Simulation summary

## H interstitial in the interfacial region of amorphous SiO2 on the (010) surface of β-Ga2O3, 0.0 Å into the β-Ga2O3 from interface 2, bonded to 1 O at charge +1, bonded to 1 Ga at charge -1
DFT-HSE06 results
remark: one site in one model; one charge is only metastable; the H stays a proton, with its electrons on the stack's own atoms; this method missed its lab check
(+1/0) defect level above E_V of β-Ga2O3: 4.45 eV
transition level below conduction band of β-Ga2O3 (+1/0): -0.25 eV
Fermi level above the amorphous SiO2 VBM at which charge states +1 and 0 have equal formation energy: 4.17 eV
(+1/0) charge transition level below the CBM of amorphous SiO2: 3.30 eV
(0/-1) defect level above E_V of β-Ga2O3: 4.28 eV
transition level below conduction band of β-Ga2O3 (0/-1): -0.08 eV

## O vacancy holding one H in amorphous In-Sb oxide (In:Sb = 5:1)
DFT-HSE06 results
remark: a learned potential made the glass; not checked against measurements; leaves out levels buried in the valence band; some of its traps are shallow in r2SCAN, and may ionise in a larger cell
std. dev. over sites of the occupied defect KS level, charge -1: 0.27 eV

## zircon-type ZrSiO4, Zn on the Si site
DD-RSH-CAM results
transition level ε(-/2-) measured from the VBM: 2.68 eV
transition level ε(-/2-) measured down from the CBM: 5.32 eV

## Pd interstitial in a-InGaZnO4, charge state q = +2, electron chemical potential at midgap, average over the cells' most stable sites
DD-PBE0 on r2SCAN geometries results
remark: not checked against measurements; a learned potential made the glass
formation energy with μ_Pd set to the energy of an isolated Pd atom: -3.72 eV

## InGaZnO4 [P2/m, #10], Mn on the Ga site, Ga and Zn ordered in rows, charge -1, spin 5/2, about Cs symmetry, nucleus: O with 2 Zn at 1.93 Å, 1 Ga at 2.01 Å and 1 Mn at 2.06 Å, 2.06 Å from the atom with the most spin
DD-PBE0 on HSE06 geometries results
Fermi contact hyperfine coupling a_iso of ¹⁷O: -7.55 MHz
anisotropic ¹⁷O hyperfine coupling constant b (A∥ = a + 2b): -0.94 MHz
nuclear quadrupole coupling constant of ¹⁷O: 1.24 MHz
spin density integrated over the atom's Voronoi cell: 0.068 electrons

## ZB GaAs, Os on the Ga site, spin state with total moment 0 μB for defect charge +1 and 1 μB for defect charge 0
HISS results
remark: from an extrapolated curve; such barriers missed their lab check, and real ones can be far lower
ΔE_b for electron capture, q = +1 (classical, from potential energy curves along the configuration coordinate): 0.72 eV

## diamond cubic Si, Ga at a substitutional site neighboring Pt at a substitutional site, charge 0, spin 1/2, about Cs symmetry, nucleus: Si with 4 Si at 2.35 to 2.36 Å, 3.95 Å from the atom with the most spin, mean of 2 alike
PBEsol on HSE06 geometries results
remark: the isotropic part lacks core polarization
isotropic ²⁹Si hyperfine parameter A_iso: -22.0 MHz
axial spin-dipolar term b of the ²⁹Si A-tensor (A∥ = a_iso + 2b): -3.98 MHz

## initially bare amorphous HfO2, with O replaced by 2 F at 10.0 per nm², recoil ejection of HfF from the surface, collective outward surface-normal recoil of 21.07 eV on HfF with its co-shared ligands, 5 Hf-O, 2 Hf-F and 1 F-Hf substrate bonds, Hf 3.97 Å below the highest atom, 1.19 nm² cell, 0 K, one trajectory, ejecta = kicked atoms and ligands that came along, less those that separated
r2SCAN molecular dynamics results
remark: may be off, as the trajectory didn't conserve energy well; a learned potential made the glass
Δz of the departing fragment at 13.11 fs: 0.58 angstrom
Δz of the departing fragment at 23.89 fs: 1.02 angstrom
Δz of the departing fragment at 38.15 fs: 1.53 angstrom
Δz of the departing fragment at 53.73 fs: 2.04 angstrom
Δz of the departing fragment at 71.16 fs: 2.55 angstrom
Δz of the departing fragment at 87.93 fs: 3.00 angstrom

## ordered Hf0.5Zr0.5O2 [Pc, #7], N on the O site neighboring Ta on the Hf site, polar orthorhombic phase, Hf and Zr in alternate (001) planes, charge -2, at a 4-fold site of O, C1 symmetry, atom: the defect's N, with 1 Ta, 2 Zr, 1 Hf and 4 O as neighbours
RPBE at r2SCAN's lattice results
Einstein frequency along the stiffest axis (all other atoms fixed): 678 1/cm

## clean GaAs(110) surface, reaction Ga(CH3)3(g) → Ga(CH3)2* + CH3* (dissociative adsorption; Ga(CH3)2 goes to the N atom and CH3 to the Ga atom) at two bonded surface atoms (bare Ga and bare N), slab model with a 1.35 nm² lateral cell
rev-vdW-DF2//r2SCAN+rVV10 results
remark: not checked against measurements
E(product) − E(separated reactants): -1.55 eV

## LiNbO3 [R3c, #161], LiNbO3 prototype, [0001] compression, all other stresses zero
DFT-r2SCAN results
remark: past the first instability in r2SCAN
lowest vibrational frequency of a small supercell strained 16% in compression (rigid translations removed, imaginary shown as negative): 3.98 THz

## beta-Si3N4, Os on the Si site, charge +2, spin 1, about Cs symmetry, nucleus: Os with 4 N at 1.81 to 1.89 Å, part of the defect and with the most spin
DFT-HSE06 results
remark: transition-metal guests' couplings missed their lab check; the ground state is unsure; the orbital term is left out, and may be large; the isotropic part lacks core polarization; in a test radical the isotropic part was over 25% off the all-electron value
Os-189 anisotropic HFCC b (A∥ = a + 2b): -21.7 MHz